Calculated properties

At the ωB97X level, HfGeN2O in Cc shows a calculated band gap of 9.2 eV. According to DFT-HSE06, SrY3Mg4 in P4/mmm has a calculated band gap of 0.0 eV. At the PBE0 level, Rb2CaMgSb2 in Ima2 shows a calculated band gap of 2.5 eV. According to HSE06+D3, C2H18CdN2O12S2 in P-1, triclinic has a calculated band gap of 6.7 eV. According to TASK, W3S2Se2Te2 in P3m1, trigonal (-2% biaxial strain parallel to (0001)) (remark: doubtful: the gap is so narrow that the bands may be crossed or inverted) has a calculated band gap of 0.0 eV. According to DFT-HSE06, Cd2Mg2SSe2Te in Amm2, orthorhombic has a calculated band gap of 2.0 eV. At the HSE06+D3(BJ) level, NbTa2TiS8 in P2/m, monoclinic shows a calculated band gap of 0.0 eV. According to SG4, ZnCd7SeTe7 in R3m, rhombohedral (+1% biaxial strain parallel to (0001)) has a calculated band gap of 0.4 eV. According to DFT-HSE06, KRbH2I4 in I422, tetragonal (uniaxial strain ∥ [100]: +1.5%) has a calculated band gap of 4.7 eV. At the HSEsol level, Mo4IrRhNi2 in P4/mmm shows a calculated band gap of 0.0 eV. At the DFT-HSE06 level, Ge2Bi2Se5 in Cm, monoclinic shows a calculated band gap of 0.7 eV. At the r²SCAN+rVV10 level, PbSrCu2Lu2S6 in Amm2, orthorhombic shows a calculated band gap of 1.8 eV. According to r²SCAN-L, LiPbSeF in P4/nmm, tetragonal has a calculated band gap of 1.7 eV. At the HSE06+D3 level, C22H24S2 in P-1 (at 3 GPa) shows a calculated band gap of 3.2 eV. According to PBEsol+SOC, MnMgRb2F6 in P4/mmm, tetragonal (+1.5% biaxial strain parallel to (001)) (remark: not the ground state) has a calculated band gap of 2.1 eV. At the TASK level, GaSe2 in P1, triclinic (uniaxial strain ∥ [100]: +2.4%) shows a calculated band gap of 1.5 eV. At the DFT-r2SCAN level, TiCuInCl6 in P312, trigonal (+0.75% biaxial strain parallel to (0001)) shows a calculated band gap of 0.3 eV. At the r²SCANh level, Al2MgGeO6 in R3, rhombohedral shows a calculated band gap of 6.3 eV. At the DFT-HSE06 level, SiSn in P3m1, trigonal (-1.5% biaxial strain parallel to (0001)) shows a calculated band gap of 1.0 eV. According to DFT-r2SCAN, ZnHg2Cd3Te6 in P3m1, trigonal has a calculated band gap of 0.4 eV. At the DFT-PBEsol level, Zn2CdMgSe4 in I-4m2, tetragonal shows a calculated band gap of 0.0 eV. According to HSE06+D3, C22H10Cl4N2 in P-1, triclinic (at 6 GPa) has a calculated band gap of 2.0 eV. According to HSEsol, GaB2As3 in P6_3mc, hexagonal has a calculated band gap of 0.5 eV. At the DFT-HSE06 level, tetragonal perovskite NbKO3 (+2% biaxial strain parallel to (110)) shows a calculated band gap of 2.9 eV. According to DFT-PBEsol, CoB2O4 in C2/c (spins up-up-down-down) has a calculated band gap of 0.0 eV. According to DFT-r2SCAN, Pt5Ir in C2/m, monoclinic (at 8 GPa) has a calculated band gap of 0.0 eV. According to DFT (LDA), Ga2Ir2Mg in P4/mbm, tetragonal (at 6 GPa) has a calculated band gap of 0.0 eV. At the DFT-r2SCAN level, PbHgMg4Se4Te2 in Cm, monoclinic (+1.5% biaxial strain parallel to (010)) shows a calculated band gap of 1.3 eV. At the DFT-r2SCAN level, Zn2Pd3AgCa4 in C2, monoclinic shows a calculated band gap of 0.0 eV. According to DFT (LDA), t-HfO2 ([001], [110] shear strain component = +3%) has a calculated band gap of 4.5 eV. Measurements on unstrained HfO2 (phase not stated) find a band gap of 5.8 eV. According to HISS, PtCr2WC in P4/mmm, tetragonal (+1% biaxial strain parallel to (001), zero out-of-plane strain) has a calculated band gap of 0.0 eV. According to DFT (LDA), β-Y2NCl3 in C2/m (+2.4% uniaxial strain along [010], other dimensions held) has a calculated band gap of 2.0 eV.